Computed values

BaSO4 in Pnma, (100) surface, 8.8 Å film by vdW-DF3-opt1 => conduction band minimum below the vacuum level 1.41 eV
BaIrGeO6 in P312, (11-20) surface, 7.7 Å film by r²SCAN (remark: not the ground state) => conduction band minimum below the vacuum level 5.90 eV